Computed values

Q: What does r²SCAN ΔSCF on r²SCAN+rVV10 geometries give for a C atom (bonded to 2 F and 2 C; one of 4 alike) of intact adsorbed octafluorocyclobutane on pristine monoclinic ZrO2(-111) (adsorbed at an areal density of 0.75/nm²) (remark: its lab check passed, but had no case like this)?
A: The core-level C 1s binding energy (from the vacuum level of the adsorbate-free surface, calibrated to one measured line) is 296.70 eV.

Task: estimate the PBEsol ΔSCF on r²SCAN+rVV10 geometries result for a C atom (in a molecule with no bond to the surface; bonded to 3 C and Hf; one of 2 alike) of intact adsorbed Hf(MeCp)2Me(OMe) on α-cristobalite SiO2(101) with 2.4 OSiMe3 and 2.4 OH per nm² (coverage 0.61 per nm²) (remark: its lab check passed, but had no case like this; one of several forms of this termination).
Answer: core-level C 1s binding energy (from the vacuum level of the adsorbate-free surface, calibrated to one measured line) 289.18 eV

Q: What does r²SCAN ΔSCF on r²SCAN+rVV10 geometries give for a C atom (bonded to H and 3 F) of intact adsorbed CHF3 on pristine anatase TiO2(101) (adsorbed at an areal density of 0.86/nm²) (remark: its lab check passed, but had no case like this)?
A: The core-level C 1s binding energy (from the vacuum level of the adsorbate-free surface, calibrated to one measured line) is 297.79 eV.

Q: What does HSE06 ΔSCF on r²SCAN+rVV10 geometries give for a C atom (in C4H10AlO; bonded to 3 H and Al) of reacted AlMe2(OiPr) (split into C4H10AlO (on Hf and O) and CH3 (on Hf)) on pristine monoclinic HfO2(001) (adsorbed at an areal density of 0.95/nm²) (remark: its lab check passed, but had no case like this; the surface is metastable, as it has a lower form; other products may be lower)?
A: The core-level C 1s binding energy (from the vacuum level of the adsorbate-free surface, calibrated to one measured line) is 289.05 eV.

Task: estimate the HSE06 ΔSCF on r²SCAN+rVV10 geometries result for a C atom (in C4H10AlO4; bonded to 3 H and C; one of 2 alike) of the adsorbed product of the step O-AlMe(OiPr)* + O3 → O-Al(OiPr)(OOOMe)* (earlier: AlMe2(OiPr) monomer binds at O-H and loses Me as CH4) on hydroxyl-covered (0001) face of alpha-Al2O3 bearing 15.3 bridged OH groups per square nanometre (adsorbed at an areal density of 0.73/nm²) (remark: its lab check passed, but had no case like this; the product may have lower forms).
Answer: core-level C 1s binding energy (from the vacuum level of the adsorbate-free surface, calibrated to one measured line) 288.99 eV

Q: What does PBEsol ΔSCF on r²SCAN+rVV10 geometries give for a C atom (in C2F3O2; bonded to 3 F and C) of the adsorbed product of the step OH* + CF3COOH → O2CCF3* + H2O on hydroxylated bixbyite Y2O3(111), with 3.1 bridging OH per nm² (coverage 0.52 per nm²) (remark: its lab check passed, but had no case like this; the product may have lower forms; less sure, as electrons probably drifted into a level that the hole pulls down)?
A: The core-level C 1s binding energy (from the vacuum level of the adsorbate-free surface, calibrated to one measured line) is 296.85 eV.

Q: What does r²SCAN ΔSCF on r²SCAN+rVV10 geometries give for a C atom (in C2H6N; bonded to 3 H and N; C-N 1.43 Å) of reacted ZrCp(NMe2)3 (split into C9H17N2Zr (on Al and N) and C2H6N (on Al)) on AlN(10-10) (clean surface) (adsorbed at an areal density of 0.59/nm²) (remark: its lab check passed, but had no case like this; other products may be lower)?
A: The core-level C 1s binding energy (from the vacuum level of the adsorbate-free surface, calibrated to one measured line) is 290.58 eV.

Q: What does r²SCAN ΔSCF on r²SCAN+rVV10 geometries give for a C atom (in C6H7; bonded to 3 H and C) of reacted Pt(MeCp)Me3 (split into C2H6Pt (on Ni and Si), C6H7 (on Ni and Si) and CH3 (on Si)) on clean NiSi(010) (Pnma setting, b the shortest axis) (adsorbed at an areal density of 0.89/nm²) (remark: its lab check passed, but had no case like this; the thin slab distorts; the surface is metastable, as it has a lower form; other products may be lower)?
A: The core-level C 1s binding energy (from the Fermi level, calibrated to one measured line) is 284.95 eV.

Task: estimate the r²SCAN ΔSCF on r²SCAN+rVV10 geometries result for a C atom (bonded to 2 H, O and C; one of 3 alike) of intact adsorbed (3-aminopropyl)triethoxysilane on bare Cu(111) surface (adsorbed at an areal density of 0.67/nm²) (remark: its lab check passed, but had no case like this).
Answer: core-level C 1s binding energy (from the Fermi level, calibrated to one measured line) 286.22 eV

Q: What does r²SCAN ΔSCF on r²SCAN+rVV10 geometries give for a C atom (in C4F5; bonded to 2 C and F; C-C 1.33 to 1.40 Å, C-F 1.44 Å) of reacted hexafluorobutadiene (split into C4F5 (on Mg and O) and F (on Mg)) on MgO(100) (clean surface) (adsorbed at an areal density of 0.71/nm²) (remark: its lab check passed, but had no case like this; other products may be lower)?
A: The core-level C 1s binding energy (from the vacuum level of the adsorbate-free surface, calibrated to one measured line) is 291.81 eV.

Q: What does PBEsol ΔSCF on r²SCAN+rVV10 geometries give for a C atom (bonded to 2 C and N, and to C of the surface) of intact adsorbed aniline on bare 4H-SiC(11-20) (adsorbed at an areal density of 0.93/nm²)?
A: The core-level C 1s binding energy (from the vacuum level of the adsorbate-free surface, calibrated to one measured line) is 292.10 eV and the core-level C 1s binding-energy shift (relative to the substrate's own line) is 3.99 eV.

Task: estimate the HSE06 ΔSCF on r²SCAN+rVV10 geometries result for a C atom (in C5HF6O2; bonded to 3 F and C; one of 2 alike) of reacted hexafluoroacetylacetone (enol) (split into C5HF6O2 (on Cu) and H (on O)) on bare Cu2O(111) (coverage 0.81 per nm²) (remark: its lab check passed, but had no case like this; another termination may be more stable; the surface is metastable, as it has a lower form; includes a rearrangement of the slab; other products may be lower; less sure, as electrons probably drifted into a level that the hole pulls down).
Answer: core-level C 1s binding energy (from the vacuum level of the adsorbate-free surface, calibrated to one measured line) 297.76 eV